First-principles data

Task: estimate the HSEsol result for a two-dimensional structure of MnFeP₂Te₆ [R3, no. 146] (1L).
Answer: theoretical bandgap 0.00 eV

Q: What does GGA-PBEsol give for the (11-20) face of Fe₂AsI [P-6m2, no. 187] (slab thickness = 5.6 Å)?
A: The theoretical bandgap is 0.00 eV.

Q: What does GGA-PBEsol give for the (100) face of ordered NiGe₀.₅Si₀.₅ [P2₁, no. 4] (slab thickness = 13.8 Å)?
A: The theoretical bandgap is 0.00 eV.

Q: What does GGA-PBEsol give for the (001) face of orthorhombic sodium tetrafluoroborate (slab thickness = 10.3 Å)?
A: The theoretical bandgap is 7.71 eV.

Q: What does DFT-LDA give for the (110) face of ordered Rb₀.₅Na₀.₅F [P4/mmm, no. 123] (slab thickness = 7.9 Å)?
A: The theoretical bandgap is 4.54 eV.

In the lab, HfO2 (monoclinic, P21/c) shows a band gap of 6.0 eV (approximate).
Task: estimate the HSEsol result for polar orthorhombic hafnium oxide [Pca2₁, no. 29].
Answer: theoretical bandgap 5.92 eV

Q: What does HSE06@PBE give for KNaTaNbO₆ [Pmmm, no. 47]?
A: The theoretical bandgap is 3.72 eV.

Q: What does rev-vdW-DF2 give for a two-dimensional structure of tungsten trisulfide [P4/ncc, no. 130] (layer count 2)?
A: The theoretical bandgap is 1.01 eV.

Task: estimate the PBE+D3 result for BaSnF4 [P4/nmm].
Answer: theoretical bandgap 3.57 eV

Task: estimate the LAK result for a two-dimensional structure of ordered W₀.₅Mo₀.₅O₃ [Pm, no. 6] (1L).
Answer: theoretical bandgap 1.55 eV

As measured, bulk CdI2 (phase not stated) has a band gap of 3.5 eV.
Task: estimate the HSE06 hybrid DFT result for a two-dimensional structure of 6H-cadmium iodide [P3m1, no. 156] (layer count 2).
Answer: theoretical bandgap 3.31 eV

Q: What does PBE+D3(BJ) give for a film with its surfaces parallel to the (100) planes of CsCNS (thickness ~8 Å, O replacing the outermost S atoms)?
A: The theoretical bandgap is 4.14 eV.